Computed values

- P in place of one Si atom in the top plane of the Si-terminated C49-TiSi2(021) surface, axes a < c < b: RPBE on rescaled rev-vdW-DF2 geometries (remark: the same calculation in rev-vdW-DF2 missed its lab check on pure metals; the real surface would probably be partly covered by its own adatoms) substitution energy (P taken from gaseous PH3 minus 3/2 H2, Si returned to solid Si) -0.96 eV, segregation energy (from the like site 5.4 Å deep, negative if this site is favored) -0.86 eV